DFT results

DFT-PBE gives HfZrCoP in P2$_{1}$/m, No. 11 an average of the 2 shortest interatomic distances from the Co site of 2.313 Å.